Simulation summary

1. PtAl2 [Fm-3m], K migration by the vacancy mechanism, on Al's site, paired with a vacancy of Al: optB86b-vdW on r²SCAN geometries (remark: the same calculation in r2SCAN missed its lab check) activation energy of diffusion at a fixed vacancy concentration 0.22 eV
2. Nb2N [#162], Bi diffusion via vacancies, substitutional on the Nb site, paired with V_Nb: PBEsol on r²SCAN geometries (remark: the same calculation in r2SCAN missed its lab check) activation energy of diffusion at a fixed vacancy concentration 2.64 eV
3. RuTi [Pm-3m], Nb migration by the vacancy mechanism, on Ti's site, paired with a vacancy of Ti: optB86b-vdW on r²SCAN geometries (remark: the same calculation in r2SCAN missed its lab check) activation energy of diffusion at a fixed vacancy concentration 2.80 eV
4. RuAl [#221], K diffusion via vacancies, substitutional on the Al site, paired with V_Al: PBEsol on r²SCAN geometries (remark: the same calculation in r2SCAN missed its lab check; a structure wasn't relaxed in its final electronic state; a lower path may be missing; the vacancy wasn't relaxed in its final electronic state) activation energy of diffusion at a fixed vacancy concentration 1.94 eV
5. Ta2N [#162], Hf diffusion via vacancies, substitutional on the Ta site, paired with V_Ta: PBEsol on r²SCAN geometries (remark: the same calculation in r2SCAN missed its lab check) activation energy of diffusion at a fixed vacancy concentration 3.67 eV
6. OsAl [Pm-3m], Cd migration by the vacancy mechanism, on Os's site, paired with a vacancy of Os: optB86b-vdW on r²SCAN geometries (remark: the same calculation in r2SCAN missed its lab check; an upper bound) activation energy of diffusion at a fixed vacancy concentration 2.69 eV
7. TiSi [Pnma], Pt migration by the vacancy mechanism, on Ti's site, paired with a vacancy of Ti, axes b < c < a: PBEsol on r²SCAN geometries (remark: the same calculation in r2SCAN missed its lab check) activation energy of diffusion at a fixed vacancy concentration 2.78 eV
8. VN [#187], Rh diffusion via vacancies, substitutional on the N site, paired with V_N: optB86b-vdW on r²SCAN geometries (remark: the same calculation in r2SCAN missed its lab check; may not be converged with the cell's size; an upper bound) activation energy of diffusion at a fixed vacancy concentration 2.38 eV
9. HfC [#225], Au diffusion via vacancies, substitutional on the C site, paired with V_C: RPBE on r²SCAN geometries (remark: the same calculation in r2SCAN missed its lab check) activation energy of diffusion at a fixed vacancy concentration 3.51 eV
10. Ni2Al3 [#164], Rh diffusion via vacancies, substitutional on the Al site, paired with V_Al: PBEsol on r²SCAN geometries (remark: the same calculation in r2SCAN missed its lab check) activation energy of diffusion at a fixed vacancy concentration 0.94 eV
11. NbB2 [P6/mmm], Y migration by the vacancy mechanism, on Nb's site, paired with a vacancy of Nb: RPBE on r²SCAN geometries (remark: the same calculation in r2SCAN missed its lab check) activation energy of diffusion at a fixed vacancy concentration 5.83 eV
12. MoP [#187], Pd diffusion via vacancies, substitutional on the Mo site, paired with V_Mo: r2SCAN (remark: this method missed its lab check; a structure wasn't relaxed in its final electronic state; an upper bound) activation energy of diffusion at a fixed vacancy concentration 3.65 eV
13. NbC [#225], Zn diffusion via vacancies, substitutional on the C site, paired with V_C: RPBE on r²SCAN geometries (remark: the same calculation in r2SCAN missed its lab check; the ideal crystal is unstable in this method) activation energy of diffusion at a fixed vacancy concentration 2.53 eV
14. W2C [#162], Be diffusion via vacancies, substitutional on the W site, paired with V_W: PBEsol on r²SCAN geometries (remark: the same calculation in r2SCAN missed its lab check) activation energy of diffusion at a fixed vacancy concentration 2.40 eV
15. Ru2Al3 [#139], Ga diffusion via vacancies, substitutional on the Ru site, paired with V_Ru: optB86b-vdW on r²SCAN geometries (remark: the same calculation in r2SCAN missed its lab check; an upper bound) activation energy of diffusion at a fixed vacancy concentration 2.77 eV
16. IrSi [#62], Be diffusion via vacancies, at a Si lattice site with a paired Si vacancy, cell axes ordered b < a < c: r2SCAN (remark: this method missed its lab check) activation energy of diffusion at a fixed vacancy concentration 0.72 eV